Simulation summary

Q: What does r²SCAN give for an H atom (neighbours Ga at 1.64 Å (which has 3 O), In at 1.98 Å (4 O); nearest O at 2.64 and 2.73 Å) at an O vacancy holding two H (charge 0; as two H on metals; the missing O was bonded to 2 In and 1 Ga; nearest metals Ga at 1.7 Å, In at 2.0 Å, In at 2.4 Å, Ga at 3.3 Å and Zn at 3.8 Å) in amorphous InGaZnO4 of low density (4.75 g/cm³) (remark: such values missed their lab check, which had only other elements; a learned potential made the glass)?
A: The quadrupole coupling C_Q of ²H is 0.082 MHz and the field-gradient asymmetry η is 0.03.